According to r²SCAN+rVV10, a gain peak (mostly the umbrella of CH3 bonded to C; the higher in wavenumber of 2 such) in the infrared difference spectrum (after less before, reacting groups only, field normal to the surface, 20 cm-1 line width) of the step O-HfCl3* + tBuOH → O-HfCl2(OtBu)* + HCl (earlier: HfCl4 binds at O-H and loses Cl as HCl) on (101) surface of α-cristobalite SiO2 with 4.9 Q³ silanols/nm² (lateral cell size 1.6 nm²) (remark: such values missed their lab check in r2SCAN+rVV10; the product may have lower forms) has a harmonic frequency ω of 1410 1/cm.